Simulation summary

crystal & system & theory & average nearest-neighbour interatomic distance [Å] & thickness d from the bottommost to the topmost atom [Å] & unit-cell parameter a [Å] & d$_{avg}$ (S site to first-shell neighbours) [Å] \\
\hline
MoS3 & sheet & PBE & 2.194 & 7.016 & 4.434 & 2.272 \\